First-principles data

formula, symmetry, case, method, remark, result
Cl, Fmmm, at 2 GPa, r2SCAN+D3(BJ), -, lattice constant a 3.697 Å; lattice constant b 6.130 Å; lattice constant c 8.800 Å; mean distance to the nearest neighbour 2.001 Å; mean distance from the Cl site to its first shell of neighbours 2.001 Å
As5 In6 P1, C222, -, HSE06, -, calculated band gap 0.5 eV
B1 Br1 O3 Sn2, P321, -, r2SCAN, without LO-TO splitting, top optical phonon 1194 cm⁻¹
Ag1 Se4 Si1 Tl1, I-4, -, PBEsol, -, volume 25 Å³ per atom
Al1 In2 S2 Te2, Cm, -, PET-OMAD-S (machine-learned potential), -, shear modulus (Hill average) 21.07 GPa; Young's modulus (Hill average) 54.02 GPa; Poisson's ratio (Hill average) 0.282; longitudinal speed of sound in a polycrystal 3.542 km/s; transverse speed of sound in a polycrystal 1.952 km/s; elastic Debye temperature 222.4 K
Fe6Ni3SiGe2, Imm2, -, r2SCAN, -, density 8.199 g/cm³; mean distance to the nearest neighbour 2.445 Å; lattice constant a 4.027 Å; lattice constant b 12.08 Å; lattice constant c 5.701 Å; mean distance from Ge to its 8 nearest neighbours 2.481 Å
Al2 B1 P3, I-4m2, -, LDA, -, lowest optical phonon at the zone centre (negative if imaginary) 119.4 cm⁻¹
4H-Ag, P63/mmc, -1.2% uniaxial strain along [11-20], LDA, -, lowest optical phonon at the zone centre (negative if imaginary) 55.36 cm⁻¹
ordered W0.5Mo0.5Ru, P4/mmm, -, r2SCAN, -, "resistivity times mean free path, ρλ (in the basal plane) 4.115 10⁻¹⁶ Ω m²; resistivity times mean free path, ρλ (along c) 5.842 10⁻¹⁶ Ω m²"
Al1 Mo1 Rh2, P4/mmm, -, PBEsol, -, "resistivity times mean free path, ρλ (along c) 14.99 10⁻¹⁶ Ω m²; Poisson's ratio (Hill average) 0.262; longitudinal speed of sound in a polycrystal 6.665 km/s; transverse speed of sound in a polycrystal 3.787 km/s; elastic Debye temperature 523.9 K"
Tl3SeCl, C2/m, -, rVV10, -, mean electron mass 0.40 electron masses
RbCs2P, Fm-3m, -, r2SCAN, -, volume 40 Å³ per atom